First-principles data

Crystal & Symmetry & System & Theory & Remark & ¹⁰³Rh isotropic hyperfine parameter a [MHz] & Anisotropic ¹⁰³Rh hyperfine constant b (A∥ = a + 2b) [MHz] \\
\hline
MgO & Fm$\bar{3}$m & Rh-for-Mg substitution ($\mathrm{Rh_{Mg}}$), charge -1, spin 1, about Oh symmetry, nucleus: Rh with 6 O at 2.28 Å, part of the defect and with the most spin & DD-PBE0 on HSE06 geometries & transition-metal guests' couplings missed their lab check; the orbital term is left out, and may be large & 79.3 & 0.00 \\
diamond cubic Si & Fd$\bar{3}$m & interstitial Rh atom ($\mathrm{Rh_{i}}$), charge +1, spin 1, about Td symmetry, nucleus: Rh with 10 Si at 2.45 to 2.75 Å, part of the defect and with the most spin & DFT-HSE06 & transition-metal guests' couplings missed their lab check; the orbital term is left out, and may be large & 30.8 & 0.00 \\
wurtzite ZnO & P63mc & Rh on Zn's site, charge 0, spin 3/2, about C3v symmetry, nucleus: Rh with 4 O at 2.11 to 2.14 Å, part of the defect and with the most spin & DD-PBE0 on HSE06 geometries & transition-metal guests' couplings missed their lab check; the orbital term is left out, and may be large & 58.3 & 0.89 \\
rutile O$_2$Ti & - & Rh-for-Ti substitution ($\mathrm{Rh_{Ti}}$), charge 0, spin 1/2, about C2h symmetry, nucleus: Rh with 6 O at 1.95 to 2.00 Å, part of the defect and with the most spin & DFT-HSE06 & transition-metal guests' couplings missed their lab check; the orbital term is left out, and may be large & 39.1 & 22.2 \\